DFT results

one Pd atom on suspended single-layer 1H-MoS2 with a pair of neighbouring V_S in the upper face (at the saddle point for penetration through the sheet) was studied in r2SCAN+rVV10, where its deformation energy of the sheet equals 4.72 eV. gaseous RuF3⁻ (quintet, anion of: ruthenium trifluoride) was studied in ωB97X-D3(BJ), where its harmonic wavenumber (mode 1 of 6 in ascending order) equals 58 cm-1, its harmonic wavenumber (mode 2 of 6 in ascending order) equals 61 cm-1, its harmonic wavenumber (mode 3 of 6 in ascending order) equals 121 cm-1, its harmonic wavenumber (mode 4 of 6 in ascending order) equals 461 cm-1, its harmonic wavenumber (mode 5 of 6 in ascending order) equals 464 cm-1 and its harmonic wavenumber (mode 6 of 6 in ascending order) equals 482 cm-1. Within harmonic transition-state theory on RPBE//rev-vdW-DF2, H loss from SiH3Cl* to form SiH2Cl* and H* on the Si-terminated (111) facet of C54-type TiSi2 already bearing 17.6 Ti adatoms per nm² (slab cell with a surface area of 1.36 nm²) (remark: the program warned about an electronic state; an adsorbed state may be short-lived; the path may rise further; only an estimate, as no saddle converged; may be too fast, as any rise to the separated fragments isn't counted; a reactant or product has no intact minimum; further bonds break past the saddle) is found to have a log10 of the backward rate constant in s⁻¹ (300 °C, per site at unit coverages) of -10.0. Within LAK ΔSCF on r2SCAN geometries, a Ga atom (with a share of the trapped electrons; neighbours O at 1.87, 1.89 and 1.95 Å; nearest metal Zn at 2.57 Å; 1.38 Å from the defect) at an O vacancy (charge 0; the missing O was bonded to 1 In, 1 Ga and 2 Zn; nearest metals Ga at 1.4 Å, Zn at 1.4 Å, In at 2.5 Å, Zn at 2.7 Å and Zn at 3.4 Å) in amorphous 1:3:2 indium-gallium-zinc oxide (remark: not checked against measurements; a learned potential made the glass) is found to have a core-level Ga 2p binding-energy shift (relative to its element's mean in the defect-free film) of -0.65 eV. Within harmonic transition-state theory on rev-vdW-DF2, the reaction of adsorbed TiI2 with adsorbed H to form adsorbed TiI and HI on the Si-terminated (210) surface of TiSi (lattice constants b < c < a) (remark: this method missed its lab check on barriers; no saddle, and the path may rise further) is found to have a log10 of the forward rate constant in s⁻¹ (200 °C, per site at unit coverages) of -10.4, a log10 of the forward rate constant in s⁻¹ (300 °C, per site at unit coverages) of -6.1, a log10 of the forward rate constant in s⁻¹ (400 °C, per site at unit coverages) of -3.1 and a log10 of the backward rate constant in s⁻¹ (300 °C, per site at unit coverages) of 11.6. the reaction Mo((CH3)3CN)2* → Mo(CH3C(CH2)(CH3)N)((CH3)3CN)* + H* on Si-terminated tetragonal MoSi2(112) was studied in optB88-vdW//rev-vdW-DF2 (remark: this method puts whole depositions too far uphill), where its reaction energy (each species adsorbed separately) equals -0.54 eV. A Ga atom (neighbours O at 1.83, 1.85 and 1.94 Å; H at 1.59 Å; nearest metal Ga at 3.02 Å; 1.59 Å from the defect) at an O vacancy holding one H (charge +1; as H on metal; the missing O was bonded to 2 Ga and 1 Zn; nearest metals Ga at 1.8 Å, Zn at 2.0 Å, Ga at 2.7 Å, Zn at 3.1 Å and Zn at 3.6 Å) in low-density amorphous InGaZnO4 (5.24 g/cm³) was studied in HSE06 ΔSCF on r2SCAN geometries (remark: not checked against measurements; a learned potential made the glass; without the cell's charged background, about 0.2 eV higher per unit of positive charge), where its core-level Ga 2p binding-energy shift (relative to its element's mean in the defect-free film) equals 0.28 eV. A Bi substitutional on Hf (Bi(Hf)) in monoclinic hafnium dioxide (space group #14) (net magnetization 1 μB (q = 0), 0 μB (q = -1)) was studied in r2SCAN + one-dimensional multiphonon theory with HSE06 coupling (remark: one charge is never the lowest (negative U); the host also self-traps holes; other routes probably dominate; such values missed their lab check badly, and real capture can be far faster), where its direct multiphonon capture cross-section at 300 K (hole capture at charge -1) equals 1e-17 cm². Within rev-vdW-DF2, the dissociation of adsorbed CH3CHCH2 into adsorbed CH3CHCH and H on the N/Ti-terminated TiN(100) surface (remark: this method missed its lab check) is found to have an activation barrier from the adsorbed reactant of 1.46 eV and an energy of the transition state relative to the gas-phase reactant of 0.93 eV. the gas-phase dissociation Hf(EtCp)(NMe2)3 → Hf(EtCp)(NMe2)2 + NMe2 was studied in ωB97M-V//ωB97X-D3(BJ) (remark: not checked against measurements), where its bond dissociation energy at 0 K equals 3.91 eV. A free-standing [100] NW (diameter 1.27 nm) of wolfram (space group #229) (25 atoms per unit cell) was studied in r²SCAN (remark: this method missed its lab check on elements' work functions), where its work function equals 4.24 eV. Within r²SCAN, an unsupported (110) film with a thickness of 1.78 nm, made of molybdenum (space group #229) (8 atomic layers thick, top surface covered by an ordered nitrogen overlayer at 7.1 atoms nm⁻², T = 300 K, current ∥ [1-1-1], from atomic-sphere projections) is found to have a share of the ballistic conductance (layer 6 from the top) of 11.5 %, a share of the ballistic conductance (layer 7 from the top) of 11.1 % and a share of the ballistic conductance (layer 8 from the top) of 21.1 %. A free-standing 1.2 nm diameter [100] nanowire of PtAl (space group P213) (38 atoms per repeat, as Al19Pt19) was studied in r²SCAN, where its mean change in bond length on relaxing from the ideal cut equals -1.1 % and its largest distance between nuclei across the wire equals 11.2 Å. [Ce(C3H2O4)(OH)(H2O)6]⁰(aq) (dodecahedral, doublet, ligand bound by 1 carboxyl O; ligand, in any protonation state: malonate) was studied in ωB97M-V/SMD//B3LYP-D4 with no outer waters, where its intrinsic atomic orbital charge on Ce equals 1.38 e, its intrinsic atomic orbital charge on the malonate ligand equals -1.49 e, its mean intrinsic atomic orbital charge per water ligand equals 0.11 e, its intrinsic atomic orbital charge on the hydroxide ligand equals -0.53 e, its intrinsic atomic orbital charge on the most positive H equals 0.426 e and its spin population on Ce equals 1.01. Within rev-vdW-DF2, NiI adsorbed at the Ni-terminated (100) face of δ-Ni2Si, with axes b < a < c (remark: this method missed its lab check) is found to have a formation energy (against Ni(s), HI(g) and H2(g)) of -2.14 eV. Cr on Cu's site in Cu (space group Fm-3m) was studied in GGA-PBEsol (remark: this method missed its lab check), where its isotropic principal value of the elastic dipole (positive if it expands the crystal) equals 2.9 eV. An O atom (bonded to C; 4.1 Å above the adsorbate-free surface's top heavy atom) of intact adsorbed Mo(CO)6 on bare Si(100) p(2×2) surface with tilted dimers (areal coverage of 0.85 per square nanometer) was studied in r2SCAN ΔSCF on r2SCAN+rVV10 geometries (remark: not checked against measurements; at best metastable, as a reacted form is lower), where its initial-state part of the O 1s shift (relative to O bonded to C in gaseous hexacarbonylmolybdenum) equals 0.66 eV. the gas-phase DEA pathway from CHF2CF2CH2F to F plus a CHF2CFCH2F⁻ ion consisting of weakly bound subunits (parent molecule: 1,1,2,2,3-pentafluoropropane) was studied in ωB97M-V//ωB97X-D3(BJ) (remark: not checked against measurements), where its thermochemical threshold energy at 0 K equals 2.38 eV. Within rev-vdW-DF2//r2SCAN+rVV10, the reaction aniline → NHPh* + H* (by N-H scission) on hydroxylated wurtzite ZnO(0001), with 5.6 bridging OH per nm² (1.08 nm² cell) (remark: r2SCAN+rVV10 missed its lab check on barriers; the polar slab has an unscreened field) is found to have a transition-state energy (relative to the separated reactants) of -1.01 eV. An Al interstitial defect (Al(i)) in diamond (carbon) (charge state +2, 1 unpaired electron, free-carrier scattering neglected, defect concentration 1 × 10²⁰ cm⁻³) was studied in PBEsol (partly with r2SCAN force constants) + T-matrix and Boltzmann transport (remark: the same calculation in r2SCAN missed its lab check on dopants that give free carriers; leaves out scattering by the defect's spin or reorientation; from a small supercell, whose images affect the defect strongly), where its lattice thermal conductivity at 300 K (free paths limited by boundaries to 20 nm) equals 56.5 W/(m K), its lattice thermal conductivity at 300 K (free paths limited by boundaries to 100 nm) equals 129 W/(m K) and its lattice thermal conductivity at 300 K (free paths limited by boundaries to 1000 nm) equals 234 W/(m K). wz-Al0.75Sc0.25N with O impurities on 6.25% of anion lattice sites, compensated by vacancies on 2.08% of cation lattice sites ((0001) film, in-plane biaxial strain -2%, a single quasi-random Al35Sc12N45O3 configuration) was studied in r2SCAN+rVV10 (remark: not checked against measurements), where its static permittivity perpendicular to c (at fixed strain) equals 8.65 and its static permittivity along c (at fixed strain) equals 10.82. Within GGA-PBEsol, a F substitutional on P (F(P)) in zinc-blende boron monophosphide (space group #216) (defect charge +1, 1 unpaired spin, with off-site relaxation of F) (remark: from a small supercell, whose images affect the defect strongly) is found to have a distance from F to B (the nearest B among the neighbors of F and of its starting site) of 1.47 Å, a stretching force constant between F and B (the nearest B among the neighbors of F and of its starting site) of 12.1 eV/Å², a distance from F to B (the 2nd to 3rd nearest B among the neighbors of F and of its starting site) of 2.44 Å, a stretching force constant between F and B (the 2nd to 3rd nearest B among the neighbors of F and of its starting site) of -0.7 eV/Å², a distance from F to B (the 4th nearest B among the neighbors of F and of its starting site) of 2.47 Å and a stretching force constant between F and B (the 4th nearest B among the neighbors of F and of its starting site) of -0.4 eV/Å². Within r2SCAN on r2SCAN+rVV10 geometries, one Kr atom in BPSG dielectric containing three boron and two phosphorus atoms per 14 silicon atoms (represented by Si28B6P4O75) (remark: not checked against measurements; the glass is a bond-switching model; in some cells counted from a lower form of the glass) is found to have a barrier to permeation (highest point of the easiest path through the glass, relative to the free gas, median over 5 cells) of 1.83 eV and a barrier to diffusion (highest point of the easiest path through the glass, relative to the lowest site, median over 5 cells) of 1.71 eV. the aqueous-phase peracetic acid oxidation of the Ge-Si bond in a Ge(GeH3)2(OH)-SiH3 cluster representing SiGe (stepwise oxidative pathway, 1 M etchant, 3 added explicit waters) was studied in ωB97M-V/C-PCM//B3LYP-D4 (remark: this method missed its lab check; the vibrations don't confirm a saddle), where its Gibbs energy of the first transition state relative to the separated reactants (Si-O forms, 25 °C) equals 79.0 kJ/mol.